Simulation summary

With HSE03, we obtain for the (100) surface of AgBiSF2 in Cmcm (7.6 Å film) (remark: doubtful: the cells may differ in a second way, such as a distortion that only some of them made, so their differences needn't come from the stated change) a computed direct band gap of 3.743 eV.
Calculations on the (11$\bar{2}$0) face of Rb$_3$HCl$_2$ in P$\bar{3}$m1, No. 164 (9.0 Å film) with HSE06 yield a computed direct band gap of 3.594 eV.
With HSE06, we obtain for monoclinic scandium oxyfluoride in P2$_1$/c, No. 14 a computed direct band gap of 6.505 eV.
With HSE06, we obtain for SrZnOTe in Cmc21 a computed direct band gap of 2.749 eV.
Calculations on the (010) face of Bi$_2$AgS$_3$F in P2$_1$/m, No. 11 (5.9 Å film) with HSE06 yield a computed direct band gap of 1.711 eV.
With HSE06, we obtain for ordered Sn$_{0.25}$Si$_{0.25}$Ge$_{0.5}$ in Imm2, No. 44 a computed direct band gap of 0.270 eV.
Calculations on Rb$_2$Se$_5$ in C2/m, No. 12 with MGGAC yield a computed direct band gap of 1.812 eV.
Calculations on the (11$\bar{2}$0) face of CoAgK$_2$H$_6$ in P$\bar{3}$m1, No. 164 (11.2 Å film) with BLYP yield a computed direct band gap of 1.412 eV.